Simulation summary

According to DFT-r2SCAN, V2Al3Zn3 in C222, no. 21 (remark: doubtful: the cell and its end members may not have kept one structure) has an energy of mixing from VAl3 and VZn3 in the I4/mmm structure of 9.862 meV/atom.